Simulation summary

| Formula | Symmetry | Case | Method | Remark | Result |
|---|---|---|---|---|---|
| Mo | Im-3m | interstitial Ar (Ar_i), under 1 bar of Ar, if no compound forms | r2SCAN+rVV10 on rescaled r2SCAN geometries | not checked against measurements | log₁₀ solubility of Ar (Ar/host atomic ratio) at 100 °C -179.9; log₁₀ solubility of Ar (Ar/host atomic ratio) at 400 °C -102.6; log₁₀ solubility of Ar (Ar/host atomic ratio) at 800 °C -66.8 |
| pristine (-111) facet of monoclinic-phase ZrO2 | - | ordered monolayer of the phosphonic acid C11H25O3P (R-PO(OH)2 → RPO3H* + H*, R = undecyl, H* on a surface anion), 4.51 molecules per nm², 2 per cell | rev-vdW-DF2 | this kind of calculation missed its lab check; such tilts were far too large; a proton has passed between the heads, so the equation gives their average form | average chain tilt angle with respect to the surface normal 39.5 deg |
| O-site N dopant in a-Ga2O3 | - | at an O site originally bonded to Ga at 1.90 Å, Ga at 1.90 Å, Ga at 1.98 Å, Fermi level at the conduction band minimum, against ½N2 and ½O2 | HISS | a learned potential made the glass; not checked against measurements, and a related check on crystals missed; one site in one model | E_form, charge state +1 7.35 eV; E_form, charge state -1 2.94 eV |
| an O vacancy near the interface of monoclinic HfO2(001) on amorphous SiO2 | - | 6.0 Å into the amorphous SiO2 from interface 1, total charge 0, reaction: Si-Si + H2 → Si-H + H-Si | HSE06 + transition-state theory with a kT/h prefactor | one path at one site in one model; an end point may not be fully relaxed; the path dips below its start; the reactants have a lower arrangement; not checked against measurements | log10 of the ZPE-corrected forward rate constant in s⁻¹ at 125 °C -19.1; log10 of the ZPE-corrected forward rate constant in s⁻¹ at 400 °C -5.8 |
| amorphous InGaZnO4 (cooled at 3 K/ps) | - | O atom (bonded to 1 In, 1 Ga and 2 Zn; 3.78 Å from the defect) at interstitial H (charge +1; as a hydroxyl; nearest metals In at 2.3 Å, Zn at 2.4 Å, Zn at 2.4 Å, Ga at 2.7 Å and In at 2.8 Å) | LAK on r2SCAN geometries | such values missed their lab check; a learned potential made the glass; includes a lasting rearrangement of the glass | electric quadrupole coupling constant C_Q of the O-17 nucleus -2.51 MHz |
| dissociation of adsorbed CH3NH into adsorbed CH3N and H on Ru(10-15) | - | - | r2SCAN+rVV10//rev-vdW-DF2 | the same calculation in rev-vdW-DF2 missed its lab check | ETS − EIS, with the adsorbed reactant as initial state 0.99 eV |
| (101)-oriented α-cristobalite SiO2 with surface concentrations of 2.4 × 10¹⁴ OSi(CH3)3/cm² and 2.4 × 10¹⁴ OH/cm² | - | N atom (in a molecule with no bond to the surface; bonded to 2 H and C; accepting an H bond from O, donating 2 H bonds to O) of intact adsorbed aniline, coverage 0.61 per nm² | r2SCAN ΔSCF on r2SCAN+rVV10 geometries | its lab check passed, but had no case like this; one of several forms of this termination | N 1s binding energy (referenced to the vacuum level of the adsorbate-free surface, calibrated to one measured line) 403.94 eV |
| the gas-phase ion-pair formation e⁻ + SiCl(NMe2)2 → Si(NMe2)2⁺ + Cl⁻ + e⁻ | - | - | r2SCAN-D4//ωB97X-D3(BJ) | not checked against measurements | thermochemical threshold at 0 K 6.83 eV |
| gaseous Ni(CO)3(PMe3) | - | name: tricarbonyl(trimethylphosphine)nickel | PBE0-D3(BJ)//ωB97X-D3(BJ) | not checked against measurements; the double hybrid and the other functionals disagree; the ion is at best metastable | vertical detachment energy of the anion 0.60 eV |
| amorphous ternary oxide containing gallium and zinc in a mole ratio of 1 to 5 | - | O atom (neighbours Ga at 1.90 Å (which has 4 O), Zn at 1.96 Å (4 O), Zn at 2.04 Å (4 O), Zn at 2.05 Å (4 O); 2.46 Å from the defect) at interstitial H (charge -1; as H on metal; nearest metals Ga at 1.6 Å, Zn at 2.0 Å, Zn at 2.8 Å, Zn at 2.9 Å and Zn at 3.1 Å) | LAK on r2SCAN geometries | such values missed their lab check; a learned potential made the glass; usually not the lowest form at this charge; includes a lasting rearrangement of the glass; the sign means little, as η is near 1 | electric quadrupole coupling constant C_Q of the O-17 nucleus 1.93 MHz; asymmetry parameter of the nuclear quadrupole interaction 0.90 |
| bare InP (110) substrate | - | Cl atom (bonded to In of the surface) of the adsorbed product of the step MoO2Cl2 → MoO2Cl* + Cl*, coverage 0.68 per nm² | r2SCAN+rVV10 | the product may have lower forms | Cl–In bond length to the surface 2.38 Å; vertical distance above the highest heavy atom of the adsorbate-free surface 1.7 Å |
| wurtzite ZnO with Na on 4.17% of the cation sites and Al on 4.17% of the cation sites | - | stress-free, one quasi-random Zn44Na2Al2O48 cell | HSE06 | not checked against measurements | ε11^S (static, ⊥ c) 8.00; ε∥(0) for E ∥ c at fixed strain 8.95 |
| MeOH adsorbed on Si(100)-(2×1), with one NH2 and one H on each dimer, and every NH2 on the same side of the row | - | coverage 0.85 per nm², intact | ωB97M-V//r2SCAN+rVV10 | not checked against measurements | E_slab+ads − E_slab − E_ads,free -0.58 eV |
| α-AlF3 | - | Be atom occupying an Al lattice site (BeAl) | r²SCAN | - | Bader charge of the Be atom in charge state -1 1.83 e |
| cyclo-CH(SiH)CHCHCHCH_ads at the Co/Si-terminated CoSi(100) surface | - | - | optB88-vdW//rev-vdW-DF2 | the same calculation in rev-vdW-DF2 missed its lab check | formation energy taking SiH4(g), CH4(g) and H2(g) as reference states 4.20 eV |
| vapor-phase Pd(CO) splitting into one palladium atom and CO | - | - | PBE0-D3(BJ)//ωB97X-D3(BJ) | not checked against measurements | D_0 1.97 eV |